Calculated properties

Li6PO5Br (F-43m); DFT (PBEsol); ΔH_f: -2.21 eV per atom
CsInTe2 (C2); DFT (PBEsol); minimum optical phonon frequency ω_min at the Γ point (imaginary modes negative): 19.81 cm^-1; average electronic part of the relative permittivity: 5.009; polarization-averaged long-wavelength refractive index: 2.238
MgNi2In (P63/mmc); TPSS (remark: doubtful); average DOS within approximately ±0.2 eV of the Fermi level: 0.602 states/eV per atom
scheelite scandium vanadate, -1% (110) biaxial strain; r²SCAN+D3(BJ)-ATM; average electronic part of the relative permittivity: 5.569; polarization-averaged long-wavelength refractive index: 2.360
Hf4GeC2S (P-6m2); PET-OMat-S (machine-learned potential); bulk elastic modulus: 157 GPa
Sc4HfZrIn2 (I4/mmm); HSE12s; bulk elastic modulus: 77 GPa
Sr2LaFe2RuO9 (P-3m1); DFT (PBEsol); ΔH_f: -2.16 eV per atom
ZnHg3SSeTe2 (Cm); DFT (r2SCAN); mass density: 7.240 g/cc; ⟨d_NN⟩: 2.540 Å; lattice parameter a: 8.760 Å; lattice parameter b: 8.831 Å; lattice parameter c: 7.522 Å; β angle of the conventional unit cell: 125.5 degrees
Ba2AlO3Cl (P4/nmm); DFT (PBEsol); CBM effective mass: 0.54 m0
Y2CdCu (P4/mmm); DFT (PBEsol); ΔH_f: -0.24 eV per atom
Cd2SnS2Te (P3m1); DFT (PBEsol); bulk elastic modulus: 65 GPa
Pb5SSe2Te2 (R3m); hybrid DFT (HSE06); calculated minimum direct band gap: 0.970 eV; m_h* (harmonic average over directions): 0.136 m0